Simulation summary

crystal, system, functional, remark, segregation energy from the same sort of site in bulk TiSi2 (negative if bound) (most stable site) [eV]
interstitially N-doped (101) twin boundary of C54-TiSi₂, "1.24 solute atoms per nm², with a the shortest axis and c the longest", r2SCAN, not checked against measurements, -0.46